First-principles data

Q: What does DFT-r2SCAN give for Mn2 Si1 Ti1 (I4/mmm)?
A: The largest site-resolved magnetic moment is 2.09 μ_B, the Js is 0.49 T, the absolute spin polarisation at the Fermi level is 98 % and the magnetic energy difference ΔE = E_other − EFM (lowest-energy other order) is 44 meV per magnetic atom.

Task: estimate the DFT-r2SCAN result for La1 Mn2 N3 Ni1 (I4/mmm).
Answer: largest site-resolved magnetic moment 3.19 μ_B, Js 0.01 T, absolute spin polarisation at the Fermi level 27 % and magnetic energy difference ΔE = E_other − EFM (lowest-energy other order) -68 meV per magnetic atom

Q: What does DFT-r2SCAN give for Ga2 In1 Mn12 V9 (I4/mmm)?
A: The largest site-resolved magnetic moment is 3.05 μ_B, the Js is 0.42 T and the absolute spin polarisation at the Fermi level is 85 %.

Task: estimate the DFT-r2SCAN result for antiperovskite Mn3InN.
Answer: largest site-resolved magnetic moment 3.29 μ_B, Js 0.59 T, absolute spin polarisation at the Fermi level 12 % and magnetic energy difference ΔE = E_other − EFM (lowest-energy other order) -99 meV per magnetic atom
In experiments on it, the saturation moment per atom is 0.618 μB (perovskite, ferromagnetic, per Mn atom).

Q: What does r2SCAN+U give for Al2 Co1 O6 Ti1 (P63mc)?
A: The largest site-resolved magnetic moment is 2.58 μ_B, the Js is 0.00 T and the magnetic energy difference ΔE = E_other − EFM (lowest-energy other order) is -1 meV per magnetic atom.

Q: What does DFT-r2SCAN give for Al7 Co8 V1 (Pm-3m)?
A: The largest site-resolved magnetic moment is 0.81 μ_B, the Js is 0.00 T and the absolute spin polarisation at the Fermi level is 0.00 %.

Q: What does DFT-r2SCAN give for Li7 S6 Ti2 (R-3) (remark: the magnetic order is undecided)?
A: The largest site-resolved magnetic moment is 1.15 μ_B, the Js is 0.15 T and the magnetic energy difference ΔE = E_other − EFM (lowest-energy other order) is 0.0 meV per magnetic atom.

Task: estimate the r2SCAN+U result for O5 Ru1 Sr1 (P4/mcc).
Answer: largest site-resolved magnetic moment 0.98 μ_B, Js 0.00 T and magnetic energy difference ΔE = E_other − EFM (lowest-energy other order) -243 meV per magnetic atom

Task: estimate the r2SCAN+U result for Ba2 H6 Mn1 O6 (P21/c).
Answer: largest site-resolved magnetic moment 4.22 μ_B, Js 0.00 T and magnetic energy difference ΔE = E_other − EFM (lowest-energy other order) -2 meV per magnetic atom

Q: What does r2SCAN+U give for Cr1 O6 Pt2 Ti1 (Cmmm) (remark: the magnetic order is undecided)?
A: The largest site-resolved magnetic moment is 2.40 μ_B, the Js is 0.24 T, the absolute spin polarisation at the Fermi level is 85 % and the magnetic energy difference ΔE = E_other − EFM (lowest-energy other order) is 4 meV per magnetic atom.

Q: What does r2SCAN+U give for Mo1 O4 V2 (Imma)?
A: The largest site-resolved magnetic moment is 2.14 μ_B, the Js is 0.29 T and the magnetic energy difference ΔE = E_other − EFM (lowest-energy other order) is -154.5 meV per magnetic atom.

Q: What does DFT-r2SCAN give for Sc6 Si1 (P-1) (remark: the magnetic order is undecided)?
A: The largest site-resolved magnetic moment is 0.45 μ_B, the Js is 0.07 T, the absolute spin polarisation at the Fermi level is 2 % and the magnetic energy difference ΔE = E_other − EFM (lowest-energy other order) is 0.0 meV per magnetic atom.

Q: What does DFT-r2SCAN give for Cr3 Si1 Te4 (Cmmm)?
A: The largest site-resolved magnetic moment is 3.15 μ_B, the Js is 0.14 T and the absolute spin polarisation at the Fermi level is 31 %.

Q: What does r2SCAN+U give for Ni2 O5 Zn2 (Pc) (remark: the magnetic order is undecided)?
A: The largest site-resolved magnetic moment is 1.67 μ_B, the Js is 0.25 T, the absolute spin polarisation at the Fermi level is 74 % and the magnetic energy difference ΔE = E_other − EFM (lowest-energy other order) is -10 meV per magnetic atom.

Task: estimate the r2SCANh result for As2 Fe1 In2 O10 Ru1 Th4 (P-4m2) (remark: the magnetic order is undecided).
Answer: largest site-resolved magnetic moment 2.79 μ_B and Js 0.00 T

Task: estimate the r2SCAN+U result for Ge1 Ni1 O6 W1 (P321) (remark: the magnetic order is undecided).
Answer: largest site-resolved magnetic moment 1.68 μ_B, Js 0.09 T and magnetic energy difference ΔE = E_other − EFM (lowest-energy other order) -2 meV per magnetic atom